compound; symmetry; system; theory; remark; result
a shorted capacitor of polar (Pca21) Hf0.5Zr0.5O2 (001) between Cu(001) electrodes; -; 8 cation planes thick, ordered alloy, fcc Cu strained to fit the film, abrupt single-domain model, polarization counted from cubic fluorite; r2SCAN+rVV10; "this method missed its lab check; includes any change in the interface's bonding"; "ferroelectric modulation of the electron barrier height (polarisation away from minus towards the electrode) -0.36 eV; effective charge-screening length l_eff -0.027 Å"
cubic GaAs; -; Te_As-C_As pair, charge 0, Cs symmetry, local vibrational mode: the highest of 3, mainly a stretch of Ga-C; r2SCAN; -; "mode kinetic energy fraction on the defect C 0.93; squared amplitude of the normalized mass-weighted eigenvector on a Ga atom 2.03 Å from the defect C 0.04; tilt of the defect C atom's oscillation direction away from ⟨111⟩ 24 °"
Si0.5Ge0.5(100), with OH on each dimer's Si and H on its Ge, on alternate sides of the row; -; reaction O-H* + InMe3 → O-InMe2* + CH4 (first ligand exchange), 1.22 nm² slab cell; transition-state theory on ωB97M-V//r2SCAN+rVV10 with a CCSD(T) cluster correction; "r2SCAN+rVV10 missed its lab check on barriers; one random arrangement of the alloy"; "log₁₀ of the rate of crossing the barrier from the gas, per free site, in s⁻¹, at p = 1 Torr and T = 100 °C 0.8; log₁₀ of the rate of crossing the barrier from the gas, per free site, in s⁻¹, at p = 1 Torr and T = 200 °C 0.5; log₁₀ of the rate of crossing the barrier from the gas, per free site, in s⁻¹, at p = 1 Torr and T = 300 °C 0.2; log₁₀ of the rate of crossing the barrier from the gas, per free site, in s⁻¹, at p = 1 Torr and T = 400 °C 0.1; log10 of the rate constant in s⁻¹ from the adsorbed state at 100 °C 1.2; log10 of the rate constant in s⁻¹ from the adsorbed state at 200 °C 3.6"
N on O's site with added H near the interface of amorphous SiO2 on amorphous InGaZnO4 (model 2); -; z = 1.8 Å into amorphous SiO2, with z = 0 at interface 1; HISS; "one site in one model; shallow levels aren't counted; the passivant doesn't stay bonded at the defect; includes a wider rearrangement of the stack; a more oxidized form may be more stable"; stable charge state at the VBM of amorphous InGaZnO4 4 e
SiH3N(CH3)2* dissociation to N(CH3)2* and SiH3* on the Si-terminated NbSi2(10-12) surface at a precoverage of 6.5 Br nm⁻²; -; simulation cell of 1.53 nm² in the surface plane; r2SCAN+rVV10//rev-vdW-DF2; "the same calculation in rev-vdW-DF2 missed its lab check on clean surfaces' barriers; the surface itself rearranges; it binds differently on the clean surface"; difference in gas-referenced transition-state energy between the covered and clean surfaces (covered − clean) 3.07 eV
fluorinated monoclinic HfO2(-111) surface with 18.3 F atoms per nm²; -; one impact of a neutral 35 eV Ar atom, θ = 0°, impact point 0.1 Å from the topmost atom, F, trajectory 0.08 Å from F sitting 1.8 Å above the top and 0.69 Å from top-level Hf, T = 0 K; RPBE on r2SCAN geometries; "not checked against measurements; one trajectory, not a mean"; ΔE from the pre-impact slab and free projectile to the relaxed slab and everything that left it, at rest 7.43 eV
elementary step AlH2* + NiCl2* → AlH2Cl* + NiCl* on Al-terminated NiAl(100); -; -; harmonic transition-state theory on rev-vdW-DF2; "this method missed its lab check on barriers; a lower minimum than the products' lies just after the saddle"; 300 °C reverse rate constant per site at unit coverages, log10(k/s⁻¹) 9.1
GaAlSb2; #115; Ni_i center, ordered phase of the alloy, optimal growth conditions for incorporation, Ni chemical potential -0.86 eV relative to its elemental reference; r2SCAN+rVV10 with HSE06 band edges; "a lower state may be missing; the defect may not keep this charge in a larger cell; not checked against measurements"; energy of formation for net charge +3 with the electron chemical potential at the VBM 2.87 eV
wurtzite GaN; #186; Pt_i center, charge +3, spin 1/2, about C1 symmetry, nucleus: N with 4 Ga at 1.98 to 2.03 Å and 1 Pt at 2.37 Å, 2.37 Å from the atom with the most spin; DD-PBE0 on HSE06 geometries; this charge is never the stable one; "isotropic part of the nitrogen-14 hyperfine tensor 39.1 MHz; axial part b of the ¹⁴N hyperfine interaction (A∥ = a_iso + 2b) 7.84 MHz; e²Qq/h (¹⁴N) 1.11 MHz; Voronoi spin population of the atom 0.158 electrons"
Si4O5N2 on (001)-oriented Si; -; "O atom (bonded to 2 Si at 1.64 Å with an angle of 166°; 2.2 Å from the defect's centre; 0.4 Å into the amorphous Si4O5N2 from the interface) at an N vacancy (charge 0; spin moment 1 μB; 0.4 Å into the amorphous Si4O5N2 from the interface) in a stack"; PBEsol ΔSCF on HSE06 geometries; "atoms' shifts narrowly missed their lab check; one small model of the interface"; "O 1s initial-state shift referenced to the same atom without the defect 0.20 eV; O 1s ΔBE, final-state part (with defect minus without, same atom) -0.26 eV"
m-HfO2(010) sandwiched by W(110) electrodes; -; "W atom (bonded to 10 W at 2.64 to 3.15 Å and 1 Hf at 3.18 Å; 3.8 Å from the defect's centre; in the electrode's outer plane) at C on O's site (1.4 Å outside the electrode's outer plane) in a stack"; PBEsol ΔSCF on r2SCAN geometries; "atoms' shifts narrowly missed their lab check; one small model of the interface; atoms move off their sites"; "W 4f7/2 XPS peak position in binding energy (E_F = 0, calibrated to one measured peak) 30.64 eV; W 4f core-level shift relative to the mean binding energy inside the defect-free electrode -0.45 eV; W 4f ΔBE (initial-state part, ref. mean BE inside the electrode without the defect) -0.30 eV; W 4f BE shift due to core-hole screening, relative to the mean line inside the electrode with the defect absent -0.15 eV"
elementary step MoF5(ads) + SiI3(ads) → MoF4(ads) + SiFI3(ads) on Si-terminated hexagonal MoSi2(10-11); -; -; harmonic transition-state theory on rev-vdW-DF2; "this method missed its lab check on barriers; the surface itself rearranges; the path's real top is probably higher; only an estimate, as no saddle converged"; 300 °C reverse rate constant per site at unit coverages, log10(k/s⁻¹) 1.8